| compound | space group | theory | atomic volume [Å^3/atom] |
|---|---|---|---|
| double perovskite MgLa2IrO6 | - | DFT (r2SCAN) | 12.4 |
| Ba2AgCu | P2_1/m, #11 | r2SCAN+rVV10 | 33.6 |
| WIrO4 | Cmmm, #65 | DFT (LDA) | 10.7 |
| Ag2GaBS4 | I-4, #82 | r2SCAN+rVV10 | 18.5 |